Computed values

adsorbed BH2 on Mo(110) with preadsorbed (CH3)3CN at 1.7 per nm² (slab cell with a surface area of 1.75 nm²) was studied in r2SCAN+rVV10//rev-vdW-DF2 (remark: the same calculation in rev-vdW-DF2 missed its lab check on clean surfaces; the clean surface's cell may differ in width), where its shift in adsorption energy vs. the clean surface (positive if weaker) equals -0.11 eV.